DFT results

ThCr2Si2-type KNi$_{2}$Se$_{2}$ by r²SCAN+SOC => magnetic anisotropy constant 0.91 MJ/m³, magnetic anisotropy energy 0.29 meV per magnetic atom, magnetic anisotropy field 8.4 T, magnetic hardness parameter 3.94, bound on the energy product 15 kJ/m³